DFT results

Calculations on Pb7SeBr12 (space group R-3) with r2SCAN+rVV10 yield a V<sub>zz</sub> at the Se nucleus of 1.23 ×10²¹ V/m² and an electric field gradient asymmetry η at the selenium nucleus of 0.00.
Calculations on C<sub>19</sub>H<sub>17</sub>NO<sub>3</sub> (space group P-1) with r2SCAN+rVV10 shifted to the HSE06 gap yield a long-wavelength limit of the optical refractive index n<sub>∞</sub> of 1.87, a high-frequency relative permittivity of 3.48, a real part of the complex refractive index at 589 nm of 1.99, a birefringence in the long-wavelength limit of 0.537, a Δn at 589 nm of 0.679 and a V-number of 6.3.